First-principles data

## trigonal GaCrTaC in No. 164, Si atom occupying a C lattice site (next to 6 Cr), 1 in 8
HISS results
remark: doubtful: the cells may be in different spin or electronic states, so their differences needn't come from the stated change
near-Fermi-level density of states (DOS, window half-width ≈ 0.4 eV): 0.228 states/eV per atom

## orthorhombic AlVZnO4 in No. 74, neutral vacant O site (next to 2 Al, 1 V and 1 Zn), 28-atom cell
hybrid DFT (HSE06) results
near-Fermi-level density of states (DOS, window half-width ≈ 0.4 eV): 0.000 states/eV per atom
net spin magnetization integrated over the cell: 8 μ_B
maximum spin magnetic moment on a single atom: 1.665 μ_B